First-principles data

- single Ru adatom at a square-microfacet (A-type) step on Ru(0001) with Al occupying every third site along its edge: transition-state theory on r2SCAN+rVV10 with PBEsol's prefactor (remark: this method missed its lab check on barriers; the slab's magnetism may be an artefact; the added element's arrangement is assumed) per-path rate constant for interlayer hopping down the step at 25 °C 7.7e-05 s⁻¹, per-path rate constant for interlayer hopping down the step at 100 °C 0.16 s⁻¹, per-path rate constant for interlayer hopping down the step at 250 °C 970 s⁻¹, per-path rate constant for interlayer hopping down the step at 400 °C 120000 s⁻¹